We ran DFT (r2SCAN) on trigonal Sc-Mg-Ir compound ScMg₃Ir₈ in P3m1 and found that its reflectance (450 nm) is 59 %, its reflectance (550 nm) is 65 %, its reflectance (633 nm) is 62 % and its reflectance (650 nm) is 62 %. We ran r²SCAN+rVV10 on rhombohedral potassium sodium cadmium bromide K₃Na₃CdBr₈ in R3̄m and found that its energy above hull is 22 meV/atom, its cohesive energy is 3.00 eV/atom and its density is 3.32 g/cm³. We ran DFT (r2SCAN) on CsRb2KSb2O5 in Cm and found that its energy above hull is 14 meV/atom, its cohesive energy is 3.67 eV/atom, its density is 4.16 g/cm³ and its formation energy with spin-orbit coupling is -1.640 eV/atom. We ran DFT (r2SCAN) on tetragonal Mn-Au-Zn compound MnAu₄Zn₃ in P4/mmm and found that its sizes of spin moments (with spin-orbit coupling, Mn) is 4.16 μB and its net spin moment (with spin-orbit coupling) is 4.20 μB per formula unit.